At the MACE-MPA-0+D3(BJ) (machine-learned potential) level, a neutral Ti vacancy in Ba3HfTi2O9 [No. 164] (30-atom cell, μ_i = μ_i(pure element)) shows a ΔE_f of 13.98 eV. According to optB88-vdW, the MnPt2Zn8(010) surface [No. 71] (7.0-Å-thick slab) (remark: not the ground state; doubtful: it includes the strain energy of another functional's geometry) has a specific surface energy of 1.33 J m-2. At the rVV10 level, substitutional Ru on the Ga site in GaS [No. 166] (sublattice concentration 1/14) shows a net spin magnetic moment per cell of 1 μB and a largest atomic spin magnetic moment of 0.532 μB. According to HSE06, a neutral Pd-on-Bi antisite in ZrPd6Bi [No. 123] (32-atom simulation cell) has a density of states within about 0.4 eV of the Fermi energy of 0.270 states/eV per atom.